First-principles data

- NaLaVO₄ (P4/nmm): DFT-HSE06 (remark: not the ground state) maximum spin magnetic moment on a single atom 0.769 Bohr magnetons